DFT results

Crystal	System	Theory	Remark	Smallest bond length d(Mo–O) [Å]	max. Mo-O bond distance [Å]	r(Mo-Cl) [Å]	Mo–Co(surf) bond length [Å]	Height along the surface normal, measured from the adsorbate-free slab's topmost heavy atom [Å]
bare Co(0001)	Mo atom (in ClMoO2; bonded to 2 O and Cl, and to Co of the surface) of the adsorbed product of the step MoO2Cl2 → MoO2Cl* + Cl*, coverage 1.19 per nm²	r2SCAN+rVV10	the product may have lower forms	1.75	1.84	2.27	2.27	2.0